Calculated properties

With r2SCAN+rVV10 shifted to the HSE06 gap, we obtain for Cs3Ge2Br3Cl4 (space group Imm2, orthorhombic) a theoretical onset above band gap of 0.00 eV and an onset of direct absorption at 10 per μm of 2.45 eV.
Calculations on LiCuGeF6 (space group P-31c, trigonal) with r2SCAN shifted to the HSE06 gap yield a theoretical onset above band gap of 0.24 eV, an onset of direct absorption at 10 per μm of 4.41 eV, a direct absorption at 589 nm of 0.00 per μm and an efficiency of an ideal solar cell 0.5 μm thick by direct absorption of 6.5 %.
Calculations on NaCoNp2O8 (space group Cmmm) with r2SCAN shifted to the HSE06 gap yield a theoretical onset above band gap of 0.22 eV, an onset of direct absorption at 10 per μm of 3.29 eV, a direct absorption at 589 nm of 0.00 per μm and an efficiency of an ideal solar cell 0.5 μm thick by direct absorption of 8.8 %.
With r2SCAN shifted to the HSE06 gap, we obtain for high-pressure orthorhombic FeP4 a theoretical onset above band gap of 0.39 eV, an onset of direct absorption at 10 per μm of 2.62 eV, a direct absorption at 589 nm of 0.00 per μm and an efficiency of an ideal solar cell 0.5 μm thick by direct absorption of 14.2 %.
With r2SCAN+U shifted to the HSE06 gap, we obtain for TiNbO4 (space group P21/c, monoclinic) a theoretical onset above band gap of 0.34 eV, an onset of direct absorption at 10 per μm of 2.13 eV, a direct absorption at 589 nm of 8.4 per μm and an efficiency of an ideal solar cell 0.5 μm thick by direct absorption of 20.7 %.
Calculations on BiAsN (space group Cm, monoclinic) with r2SCAN shifted to the HSE06 gap with spin–orbit coupling yield a theoretical onset above band gap of 0.19 eV, an onset of direct absorption at 10 per μm of 1.37 eV, a direct absorption at 589 nm of 19 per μm and an efficiency of an ideal solar cell 0.5 μm thick by direct absorption of 14.5 %.
With r2SCAN shifted to the HSE06 gap, we obtain for La2HAsO (space group I-4m2, tetragonal) a theoretical onset above band gap of 0.27 eV, an onset of direct absorption at 10 per μm of 1.95 eV, a direct absorption at 589 nm of 15 per μm and an efficiency of an ideal solar cell 0.5 μm thick by direct absorption of 10.6 %.
With r2SCAN+U shifted to the HSE06 gap, we obtain for Na4MnO4 (space group P-1, triclinic) a theoretical onset above band gap of 0.18 eV, an onset of direct absorption at 10 per μm of 3.74 eV, a direct absorption at 589 nm of 0.00 per μm and an efficiency of an ideal solar cell 0.5 μm thick by direct absorption of 9.9 %.